DFT results

| crystal | symmetry | system | functional | remark | result |
|---|---|---|---|---|---|
| (001)-oriented cubic CoPSe surface | P2₁3, #198 | 5.5 Å film | HSE06 | - | EA 4.60 eV |
| orthorhombic Ti-In compound Ti₅In₃ | Cmmm, #65 | Ga_In (next to 4 In and 8 Ti), 1 in 12 | PBEsol | - | electronic density of states near the Fermi level (within about 0.4 eV) 1.206 states/eV per atom |
| orthorhombic vanadium molybdenum silicide (VMoSi₄) | Cmme, #67 | - | r²SCAN | - | formation enthalpy -0.43 eV/atom |
| tetragonal lanthanum scandium rhodium silicide (LaScRhSi₂) | I4̄m2, #119 | neutral Rh_Sc, 25-atom cell, from the pure elements | HSE06 | doubtful: it includes the strain energy of another functional's geometry | E_form -0.72 eV |